Calculated properties

| Compound | Space group | Method | Remark | Formation energy [eV atom⁻¹] |
|---|---|---|---|---|
| AuCuO | Cmme | PBEsol | - | -0.16 |
| hexagonal AsCa₄KO₃ | P-6m2, hexagonal | revTPSS | doubtful: it includes the strain energy of another functional's geometry | -1.91 |